Task: estimate the r2SCAN+U result for Mn2FeO6 (P2) (remark: the magnetic order is undecided).
Answer: largest atomic moment 3.92 μB, magnetisation 0.14 T and lead of parallel spins over the best other order -21 meV per magnetic atom

Q: What does DFT-HSE06 give for HfUN2 (No. 166)?
A: The largest atomic moment is 1.75 μB, the magnetisation is 0.51 T and the lead of parallel spins over the best other order is 5 meV per magnetic atom.